Calculated properties

crystal  system  theory  remark  electric quadrupole coupling constant C_Q of the O-17 nucleus [MHz]
amorphous InGaZnO4 of low density (5.53 g/cm³)  O atom (bonded to 2 In and 2 Zn; 3.62 Å from the defect) at an O vacancy holding one H (charge -1; as H on metal; the missing O was bonded to 1 Ga and 2 Zn; nearest metals Ga at 1.6 Å, Zn at 2.4 Å, Zn at 2.8 Å, Zn at 3.3 Å and Ga at 3.3 Å)  LAK on r2SCAN geometries  such values missed their lab check; a learned potential made the glass; metals trap two of the electrons, and in HSE06 such forms are almost never as stable as charge +1  0.97
amorphous In-Ga-Zn oxide (In:Ga:Zn = 5:1:3)  O atom (bonded to 2 In and 2 Zn; 3.51 Å from the defect) at an O vacancy (charge 0; the missing O was bonded to 3 In and 1 Zn; nearest metals In at 1.7 Å, In at 1.9 Å, Zn at 2.2 Å, In at 2.7 Å and In at 3.5 Å)  HSE06 on r2SCAN geometries  such values missed their lab check; a learned potential made the glass  -3.59